formula & theory & single-crystal elastic constant C66 [GPa] \\
\hline
α-SnSe & DFT (r2SCAN) & 15.7 \\